Simulation summary

LC-ωPBE gives monoclinic MgCdZn$_4$Te$_6$ (space group Cm, #8) a theoretical band gap E$_g$ of 6.7 eV.

DFT (LDA) gives monoclinic Bi$_2$AsS$_2$ (space group C2/m, #12) a theoretical band gap E$_g$ of 0.2 eV.

hybrid DFT (HSE06) gives monoclinic La$_4$FeCuCo$_2$Ge$_8$ (space group Cm, #8) (pressure: 5 GPa) a theoretical band gap E$_g$ of 0.0 eV.

DD-r²SCANH predicts that tetragonal IrSi$_4$O$_{10}$ (space group P4/ncc, #130) (lattice fixed to that of CoSi$_4$O$_{10}$) has a theoretical band gap E$_g$ of 4.6 eV.

DFT (LDA) gives rhombohedral Fe$_6$InSi (space group R$\bar{3}$m, #166) a theoretical band gap E$_g$ of 0.0 eV.

PBEsol+DMFT gives D022 VPt$_3$ (space group I4/mmm, #139) (-3% strain applied along the [001] axis) a theoretical band gap E$_g$ of 0.0 eV.

DFT (r2SCAN) gives monoclinic MgHg$_2$Se$_3$ (space group Cc, #9) a theoretical band gap E$_g$ of 0.6 eV.

hybrid DFT (HSE06) predicts that orthorhombic magnesium orthostannate (space group Cmc2$_1$, #36) has a theoretical band gap E$_g$ of 4.3 eV.